formula; space group; case; functional; ionization energy [eV]
(110)-oriented Tl2Pb2Se3 surface; #12; 8.2 Å film; DFT (PBEsol); 4.63
(110)-oriented Sc2CrF8 surface; #12; 10.2 Å film; hybrid DFT (HSE06); 7.31
SiP; -; Ge_{Si} center in a sheet, 1 in 32; DFT (r2SCAN); 6.17
(001)-oriented TiSiO4 surface; #113; 11.4 Å film; revTPSS; 5.10